DFT results

O vacancy near the interface of HfO2/SiO2 on the (001) surface of Si, bottom Si(001)/a-SiO2 interface #4, 0.9 Å into the a-SiO2, site bonded to 2 Si; DFT-HSE06 (remark: one site in one model; this method missed its lab check); Fermi contact coupling of 29Si at the atom carrying the most spin, charge state +1 -393.9 MHz
amorphous In-Ga-Zn-O (In:Ga:Zn = 10:1:1), O atom (bonded to 4 In; 2.29 Å from the defect) at interstitial H (charge +1; as a hydroxyl; nearest metals In at 2.5 Å, In at 2.6 Å, In at 2.6 Å, In at 2.9 Å and In at 3.1 Å); LAK on r²SCAN geometries (remark: such values missed their lab check; a learned potential made the glass; the sign means little, as η is near 1); ¹⁷O C_Q 1.70 MHz
the aqueous conversion of [Hf(C3H2O4)(H2O)6]²⁺ (square antiprismatic, singlet, ligand bound by 2 carboxyl O) to [Hf(C3H3O4)(OH)(H2O)4]²⁺ (pentagonal bipyramidal, singlet, ligand bound by 2 carboxyl O, protonated at carboxyl O), balanced by liquid water; ligand, in any protonation state: malonate; ωB97M-V/SMD//B3LYP-D4 with no outer waters (remark: not checked against measurements); standard free energy change ΔG° at 25 °C 8.5 kJ/mol
clean Pd(111), surface Pd atom (bonded to 9 Pd, and to Cl and Mo of the adsorbate; 0.1 Å above the adsorbate-free surface's top heavy atom) beside the adsorbed product of the step MoO2Cl2 → MoO2Cl* + Cl*, surface concentration Γ = 0.95 nm⁻²; PBEsol ΔSCF on r²SCAN+rVV10 geometries (remark: its lab check passed, but had no case like this; the product may have lower forms); Fermi-referenced Pd 3d5/2 XPS binding energy calibrated to a single measured peak 335.21 eV; Pd 3d5/2 chemical shift referenced to the substrate's own Pd 3d5/2 line 0.13 eV
chlorine substituting for oxygen in amorphous indium gallium zinc oxide (In:Ga:Zn = 4:2:3), original O-site coordination: 1 Zn + 3 In at 2.08, 2.11, 2.18 and 2.21 Å, respectively; DD-PBE0 (remark: a learned potential made the glass; not checked against measurements; one site in one model); reaction energy for filling the oxygen vacancy with ½Cl2 (charge state 0 → +1, Fermi level at the CBM, negative if favorable) -1.03 eV; reaction energy for filling the oxygen vacancy with ½Cl2 (charge state +2 → +1, Fermi level at the CBM, negative if favorable) -1.57 eV
Ru(0001) with its terrace covered by 4.0 F per nm², etch step *RuF + *F → RuF2(g) (the Ru is an adatom, and takes F from the terrace), lateral cell area of 1.01 nm²; r²SCAN+rVV10; ΔZPE‡ -0.01 eV
CdTe (cadmium telluride) (F-43m, cubic), anti-phase boundary on the (110) plane, one fault every 30 Å, translated parallel to the plane from the ideal position, compressed 3% perpendicular to it at constant stress, mechanical work included; DFT-r2SCAN (remark: not checked against measurements); calculated bandgap narrowing 0.562 eV; VBM shift relative to the perfect crystal 0.423 eV; CBM shift relative to the perfect crystal -0.139 eV
SiO2 on (11-20) 4H-SiC, Si atom (bonded to 4 C at 1.70 to 1.89 Å; bonded to the added C; 5.0 Å into the 4H-SiC from the interface) at interstitial C (charge -2; 6.5 Å into the 4H-SiC from the interface) in a stack; r²SCAN ΔSCF on HSE06 geometries (remark: atoms' shifts narrowly missed their lab check; one small model of the interface; the frozen core made Si's shifts 12% too large in test molecules); Si 2p core-level shift relative to the mean binding energy inside defect-free 4H-SiC -2.05 eV
reaction Ge(GeH3)2(SiH3)-H + F⁻ (Ge-H cleavage, aqueous, SiGe cluster model), extra explicit H2O: 3, etchant: 1 mol/L, pathway: direct, no adduct; ωB97M-V/SMD//B3LYP-D4 (remark: this method missed its lab check); G_rel of the reactant complex (RC) at 25 °C, with the infinitely separated reactants set to zero 33.9 kJ/mol; free energy change at 25 °C from the separate reactants to the transition state for Ge-F bond making, Ge-H bond breaking and H transfer 176.5 kJ/mol; ΔG(separated reactants → product complex) at 25 °C 67.4 kJ/mol
the gas-phase dissociation InHMeCl⁺ → InHMe⁺ + Cl; ωB97M-V//ωB97X-D3(BJ) (remark: not checked against measurements); ΔE_diss(0 K) 1.20 eV
gas-phase dissociative ionization e⁻ + HiPr-amd → iPr-amd + H⁺ + 2 e⁻, parent molecule: N,N'-diisopropylacetamidine; B2GP-PLYP-D3(BJ)//ωB97X-D3(BJ) (remark: this method's mean absolute error is over its lab check's limit); thermochemical threshold at 0 K 17.68 eV
breaking of the B-O bond of [BF3-OH]⁻ with HF as the aqueous etchant, extra explicit H2O: 3, etchant: 1 mol/L, pathway: direct, no adduct; ωB97M-V/SMD//B3LYP-D4 (remark: this method missed its lab check); G_rel of the reactant complex (RC) at 25 °C, with the infinitely separated reactants set to zero 14.9 kJ/mol; Gibbs energy at 25 °C of the activated complex (forming B···F, breaking B···O) minus that of the isolated reactants 106.6 kJ/mol; ΔG(separated reactants → product complex) at 25 °C -7.0 kJ/mol